| crystal | space group | case | theory | remark | result | experiment |
|---|---|---|---|---|---|---|
| strontium hafnium zirconium oxide Sr2HfZrO6 | Fm-3m, No. 225 | - | DFT (PBE) | - | lowest Γ-point phonon frequency excluding acoustic modes (imaginary reported as negative) -169.0 cm-1 | - |
| manganese silicide Mn3Si | Pm-3m, No. 221 | - | DFT (PBEsol) | - | lowest Γ-point phonon frequency excluding acoustic modes (imaginary reported as negative) 232.0 cm-1 | - |
| Ca3Al | Fm-3m | - | PET-MAD-S 1.6 (machine-learned potential) | - | lowest Γ-point phonon frequency excluding acoustic modes (imaginary reported as negative) 122.5 cm-1 | - |
| yttrium scandium gallium oxide YScGa2O6 | P21/c, No. 14 | - | MACE-MPA-0 (machine-learned potential) | - | lowest Γ-point phonon frequency excluding acoustic modes (imaginary reported as negative) -61.68 cm-1 | - |
| lead zirconium hafnium oxide Pb3ZrHf2O9 | Cmm2, No. 35 | - | MACE-MPA-0 (machine-learned potential) | - | lowest Γ-point phonon frequency excluding acoustic modes (imaginary reported as negative) -59.93 cm-1 | - |
| MgMnSeTe | Pmm2 | - | r2SCAN meta-GGA | not the ground state | lowest Γ-point phonon frequency excluding acoustic modes (imaginary reported as negative) 63.62 cm-1 | - |
| MgZn3O4 | I-42m | +3% biaxial strain in the (100) plane | PET-OMat-S+D3(BJ) (machine-learned potential) | - | lowest Γ-point phonon frequency excluding acoustic modes (imaginary reported as negative) 122.1 cm-1 | - |
| Bi2O2Se | I4/mmm | - | PET-OMat-S (machine-learned potential) | - | lowest Γ-point phonon frequency excluding acoustic modes (imaginary reported as negative) 28.21 cm-1 | - |
| zincblende GaBi | F-43m, No. 216 | (110) plane strained biaxially by -3% | revPBE | - | lowest Γ-point phonon frequency excluding acoustic modes (imaginary reported as negative) 172.7 cm-1 | - |
| strontium hydride SrH2 | Fm-3m, No. 225 | - | r2SCAN meta-GGA | - | lowest Γ-point phonon frequency excluding acoustic modes (imaginary reported as negative) 625.1 cm-1 | - |
| AgAuCl2 | R-3m | - | PET-OMat-S (machine-learned potential) | doubtful: it relaxed to a cell whose proportions differ from the given one's by over 8% | lowest Γ-point phonon frequency excluding acoustic modes (imaginary reported as negative) -98.72 cm-1 | - |
| barium magnesium zirconium oxide Ba4MgZr5O15 | Cmmm, No. 65 | - | DFT (PBE) | - | lowest Γ-point phonon frequency excluding acoustic modes (imaginary reported as negative) -212.3 cm-1 | - |
| Cd-Zn compound Cd3Zn | Pm-3m, No. 221 | - | AM05 | - | lowest Γ-point phonon frequency excluding acoustic modes (imaginary reported as negative) 67.39 cm-1 | - |
| cubic CaNbO3 | - | - | DFT (PBE) | - | lowest Γ-point phonon frequency excluding acoustic modes (imaginary reported as negative) -90.76 cm-1 | - |
| cobalt indium lead sulfide Co3InPbS2 | R-3m, No. 166 | - | PET-OMat-S (machine-learned potential) | - | lowest Γ-point phonon frequency excluding acoustic modes (imaginary reported as negative) 59.69 cm-1 | - |
| rock-salt MgS | Fm-3m | +3% biaxial strain in the (001) plane | PBE+D3 | - | lowest Γ-point phonon frequency excluding acoustic modes (imaginary reported as negative) 166.4 cm-1; orientationally averaged electronic relative permittivity εr,∞ 5.421; directionally averaged long-wavelength refractive index 2.328; signed birefringence (nε − nω) -0.024 | unstrained MgS (B1, Fm-3m): refractive index 2.271 (at 589 nm); unstrained MgS (rock-salt, Fm-3m): electronic permittivity 5.11 |
| aluminum oxide Al2O3 | R3m, No. 160 | - | SevenNet-0 (machine-learned potential) | - | lowest Γ-point phonon frequency excluding acoustic modes (imaginary reported as negative) 210.8 cm-1 | - |
| BN | - | sheet | PET-MAD-S 1.6 (machine-learned potential) | - | lowest Γ-point phonon frequency excluding acoustic modes (imaginary reported as negative) 696.9 cm-1 | - |
| indium gallium arsenide InGa2As3 | I-4m2, No. 119 | (001) plane strained biaxially by -1.6% | CHGNet 0.3.0 (machine-learned potential) | - | lowest Γ-point phonon frequency excluding acoustic modes (imaginary reported as negative) 25.09 cm-1 | - |
| Si3Ge5 | Pmm2 | +1.5% biaxial strain in the (100) plane, other dimensions held | r2SCAN meta-GGA | - | lowest Γ-point phonon frequency excluding acoustic modes (imaginary reported as negative) 89.19 cm-1 | - |
| potassium yttrium sulfide KYS2 | R-3m, No. 166 | +3% axial strain along [1-100] at fixed cross-section | DFT (PBE) | - | lowest Γ-point phonon frequency excluding acoustic modes (imaginary reported as negative) 90.48 cm-1; orientationally averaged electronic relative permittivity εr,∞ 4.726; directionally averaged long-wavelength refractive index 2.174 | - |
| MgZnAsF | P3m1 | - | SevenNet-0 (machine-learned potential) | - | lowest Γ-point phonon frequency excluding acoustic modes (imaginary reported as negative) -82.97 cm-1 | - |
| NaCl-type LiH | - | uniaxial [110] strain of -3% | DFT (PBE) | - | lowest Γ-point phonon frequency excluding acoustic modes (imaginary reported as negative) 545.6 cm-1 | - |
| Cu3Br2I | I4/mmm, No. 139 | - | MACE-MPA-0 (machine-learned potential) | - | lowest Γ-point phonon frequency excluding acoustic modes (imaginary reported as negative) -49.49 cm-1 | - |